DFT results

SiBrCl on the Si-terminated C49-TiSi2(021) surface (a < c < b) by r2SCAN+rVV10//rev-vdW-DF2 (remark: the same calculation in rev-vdW-DF2 missed its lab check; some starts fell apart, so it may be short-lived) -> formation energy (against HCl(g), SiH4(g), HBr(g) and H2(g)) -2.48 eV